First-principles data

Compound  Case  Theory  Remark  E_b (positive if bound) vs. H_i at a depth of 8.3 Å in Si, at E_F = E_v(Si) [eV]  Binding energy relative to interstitial H at a depth of 8.3 Å in the Si (positive if bound) with the Fermi level at Si midgap [eV]  Binding energy E_b vs. H_i located 8.3 Å into the Si (E_F at the Si CBM, positive = bound) [eV]
N_Si–H complex near the SiO₂/Si(001) interface (model 3)  7.3 Å into the Si from interface 1  r2SCAN meta-GGA  one site in one model; the passivant doesn't stay bonded at the defect; not checked against measurements  1.66  2.06  1.88